Computed values

- Sn2TaS2 [R3m]: r2SCAN meta-GGA least plasma energy over polarisations 3.57 eV, share of sunlight that a flat surface absorbs 33 %, plasmonic quality −ε1/ε2 at 633 nm 0.76, reflectance at 633 nm 65 %, transmittance of daylight through a film 10 nm thick 35 %
- AlScGe [Cmcm], wavelength: 250, thickness: 10: DFT (PBEsol) least plasma energy over polarisations 3.38 eV, ratio of the second-greatest to the greatest of the three principal plasma energies 0.88, reflectance at 250 nm 58 %, plasmonic quality −ε1/ε2 at 250 nm 0.51, lightness L* 79, redness a* 1
- Be2BaSiP [I4mm], wavelength: 800, thickness: 10: DFT (PBEsol) least plasma energy over polarisations 0.99 eV, ratio of the second-greatest to the greatest of the three principal plasma energies 1, reflectance at 800 nm 43 %, plasmonic quality −ε1/ε2 at 800 nm 0.00, lightness L* 64, redness a* 0.00
- Nb3Te4 [Pm-3m], wavelength: 633, thickness: 10: DFT (PBEsol) least plasma energy over polarisations 4.85 eV, reflectance at 633 nm 63 %, plasmonic quality −ε1/ε2 at 633 nm 0.67, lightness L* 82, redness a* -1, yellowness b* 12
- Ra3KF6 [R-3m]: r2SCAN meta-GGA least plasma energy over polarisations 0.02 eV, share of sunlight that a flat surface absorbs 74 %
- Cu2Te2I [Immm], wavelength: 1500, thickness: 10: r2SCAN+rVV10 least plasma energy over polarisations 0.71 eV, reflectance at 1500 nm 70 %, plasmonic quality −ε1/ε2 at 1500 nm 2.67, lightness L* 70, redness a* -6, yellowness b* 16
- PtSrAs [P-6m2]: r2SCAN meta-GGA least plasma energy over polarisations 2.09 eV, share of sunlight that a flat surface absorbs 50 %, plasmonic quality −ε1/ε2 at 633 nm 0.92, reflectance at 633 nm 57 %, transmittance of daylight through a film 10 nm thick 63 %
- Al2Pd2Sr [I4/mmm], wavelength: 633, thickness: 10: DFT (PBEsol) least plasma energy over polarisations 3.90 eV, ratio of the second-greatest to the greatest of the three principal plasma energies 1, reflectance at 633 nm 83 %, plasmonic quality −ε1/ε2 at 633 nm 2.09, lightness L* 90, redness a* -4
- Ti6C3O4 [R-3m], wavelength: 633, thickness: 10: r2SCAN+rVV10 least plasma energy over polarisations 0.45 eV, width of the clear window above the lowest plasmon 0.00 eV, reflectance at 633 nm 26 %, plasmonic quality −ε1/ε2 at 633 nm 0.00, lightness L* 63, redness a* -5
- ZrSiO [P4/nmm]: r2SCAN meta-GGA least plasma energy over polarisations 1.06 eV, share of sunlight that a flat surface absorbs 51 %, plasmonic quality −ε1/ε2 at 633 nm 0.00, reflectance at 633 nm 38 %
- ZnAuLi2 [F-43m]: r2SCAN meta-GGA least plasma energy over polarisations 7.60 eV, share of sunlight that a flat surface absorbs 16 %, plasmonic quality −ε1/ε2 at 633 nm 3.46, reflectance at 633 nm 88 %, transmittance of daylight through a film 10 nm thick 47 %
- PbTl2Ca [I4/mmm], wavelength: 633, thickness: 10: DFT (PBEsol) least plasma energy over polarisations 5.53 eV, reflectance at 633 nm 76 %, plasmonic quality −ε1/ε2 at 633 nm 1.06, lightness L* 89, redness a* -1, yellowness b* 3
- SrAgO2 [Cmcm]: r2SCAN+rVV10 least plasma energy over polarisations 0.17 eV, share of sunlight that a flat surface absorbs 62 %, plasmonic quality −ε1/ε2 at 633 nm 0.00, reflectance at 633 nm 43 %
- YBiSe [P4/nmm], wavelength: 633, thickness: 10: DFT (PBE) least plasma energy over polarisations 0.64 eV, reflectance at 633 nm 42 %, plasmonic quality −ε1/ε2 at 633 nm 0.00, lightness L* 72, redness a* 0.00, yellowness b* 4
- AuK7C58 [P2/m], wavelength: 633, thickness: 10: r2SCAN meta-GGA least plasma energy over polarisations 1.03 eV, ratio of the second-greatest to the greatest of the three principal plasma energies 0.88, width of the clear window above the lowest plasmon 0.41 eV, reflectance at 633 nm 29 %, plasmonic quality −ε1/ε2 at 633 nm 0.00, lightness L* 37
- PtIrP [F-43m], wavelength: 800, thickness: 10: DFT (PBEsol) least plasma energy over polarisations 4.72 eV, ratio of the second-greatest to the greatest of the three principal plasma energies 1, reflectance at 800 nm 56 %, plasmonic quality −ε1/ε2 at 800 nm 0.00, lightness L* 80, redness a* -4
- InKCl [P4/nmm]: r2SCAN+rVV10 least plasma energy over polarisations 0.39 eV, share of sunlight that a flat surface absorbs 37 %, plasmonic quality −ε1/ε2 at 633 nm 5.08, reflectance at 633 nm 65 %
- NbGeSb [P4/nmm], wavelength: 633, thickness: 10: r2SCAN meta-GGA least plasma energy over polarisations 2.06 eV, reflectance at 633 nm 49 %, plasmonic quality −ε1/ε2 at 633 nm 0.00, lightness L* 76, redness a* -1, yellowness b* -3
- YRhH3 [Cmcm], wavelength: 633, thickness: 10: r2SCAN meta-GGA least plasma energy over polarisations 0.62 eV, ratio of the second-greatest to the greatest of the three principal plasma energies 0.09, reflectance at 633 nm 57 %, plasmonic quality −ε1/ε2 at 633 nm 0.00, lightness L* 76, redness a* 2
- Al2ThC2 [P63/mmc]: r2SCAN meta-GGA least plasma energy over polarisations 2.62 eV, share of sunlight that a flat surface absorbs 58 %, plasmonic quality −ε1/ε2 at 633 nm 0.00, reflectance at 633 nm 48 %, transmittance of daylight through a film 10 nm thick 42 %
- Pt3Ti4 [P4/mmm], wavelength: 633, thickness: 10: DFT (PBEsol) least plasma energy over polarisations 2.87 eV, reflectance at 633 nm 61 %, plasmonic quality −ε1/ε2 at 633 nm 0.43, lightness L* 78, redness a* 5, yellowness b* 4
- PbZrCl2 [P-6m2]: r2SCAN+rVV10 least plasma energy over polarisations 0.51 eV, share of sunlight that a flat surface absorbs 50 %, plasmonic quality −ε1/ε2 at 1550 nm 5.74, reflectance at 1550 nm 71 %, contrast of the reflectance between polarisations at 1550 nm 74 points
- Ti2CSb [P63/mmc], wavelength: 800, thickness: 10: DFT (PBEsol) least plasma energy over polarisations 3.54 eV, ratio of the second-greatest to the greatest of the three principal plasma energies 1, reflectance at 800 nm 57 %, plasmonic quality −ε1/ε2 at 800 nm 0.03, lightness L* 76, redness a* 5
- ZrHfN2 [R-3m]: r2SCAN meta-GGA least plasma energy over polarisations 7.17 eV, share of sunlight that a flat surface absorbs 12 %, plasmonic quality −ε1/ε2 at 633 nm 6.71, reflectance at 633 nm 93 %, transmittance of daylight through a film 10 nm thick 61 %, contrast of the reflectance between polarisations at 633 nm 3 points
- Sc4NaSe5 [R-3m]: r2SCAN+rVV10 least plasma energy over polarisations 0.77 eV, share of sunlight that a flat surface absorbs 53 %, plasmonic quality −ε1/ε2 at 633 nm 0.00, reflectance at 633 nm 12 %, transmittance of daylight through a film 200 nm thick 12 %, contrast of the reflectance between polarisations at 633 nm 1 points
- calcium subnitride [R-3m]: r2SCAN+rVV10 least plasma energy over polarisations 0.90 eV, share of sunlight that a flat surface absorbs 67 %, share of daylight that a film 20 nm thick passes 49 %
- HgBa [Pm-3m]: r2SCAN+rVV10 least plasma energy over polarisations 5.13 eV, share of sunlight that a flat surface absorbs 33 %, plasmonic quality −ε1/ε2 at 555 nm 0.66, reflectance at 555 nm 60 %, transmittance of daylight through a film 10 nm thick 36 %, contrast of the reflectance between polarisations at 555 nm 0 points
- Al2Cu2Ba [I4/mmm], wavelength: 555, thickness: 10: DFT (PBEsol) least plasma energy over polarisations 4.07 eV, ratio of the second-greatest to the greatest of the three principal plasma energies 1, reflectance at 555 nm 61 %, plasmonic quality −ε1/ε2 at 555 nm 0.49, lightness L* 83, redness a* 0.00
- ScRbBrCl2 [Cmcm]: r2SCAN+rVV10 least plasma energy over polarisations 0.68 eV, share of sunlight that a flat surface absorbs 78 %, plasmonic quality −ε1/ε2 at 633 nm 0.00, reflectance at 633 nm 13 %
- ZnCuGe [F-43m], wavelength: 633, thickness: 10: DFT (PBEsol) least plasma energy over polarisations 8.16 eV, ratio of the second-greatest to the greatest of the three principal plasma energies 1, reflectance at 633 nm 47 %, plasmonic quality −ε1/ε2 at 633 nm 0.00, lightness L* 79, redness a* -4
- Ag3Cs4Cl3 [R-3m], wavelength: 633, thickness: 10: r2SCAN meta-GGA least plasma energy over polarisations 0.01 eV, width of the clear window above the lowest plasmon 1.62 eV, reflectance at 633 nm 56 %, plasmonic quality −ε1/ε2 at 633 nm 0.12, lightness L* 63, redness a* 15
- In2PtBa [Cmcm], wavelength: 633, thickness: 10: DFT (PBE) least plasma energy over polarisations 3.58 eV, energy of the lowest plasmon 10.41 eV, width of the clear window above the lowest plasmon 2.98 eV, reflectance at 633 nm 55 %, plasmonic quality −ε1/ε2 at 633 nm 0.13, lightness L* 79